Computed values

When K₃Yb(OH)₆ (space group C2/c, monoclinic) is calculated with r2SCAN, the volume is 12.3 Å³ per atom.
When KYZrO₄ (space group Pmc2₁, orthorhombic) is calculated with r2SCAN, the volume is 14.3 Å³ per atom.
When V₂WRu (space group Fm3̄m, cubic) is calculated with PBEsol, the volume is 13.6 Å³ per atom.
When MnCoPtSn (space group Pmmn, orthorhombic) is calculated with r2SCAN, the volume is 15.1 Å³ per atom.
When PdPt₃Pb₄ (space group P3̄m1, trigonal) is calculated with r2SCAN, the volume is 22.2 Å³ per atom.
We ran PBEsol on HfIn (space group Cmcm, orthorhombic) and found that its volume is 21.4 Å³ per atom.
When caesium perrhenate (space group Pbcn, orthorhombic) is calculated with r2SCAN+rVV10, the volume is 21.6 Å³ per atom.
We ran r2SCAN on Y₂ZrC₂ (space group P3̄m1, trigonal) and found that its volume is 18.7 Å³ per atom.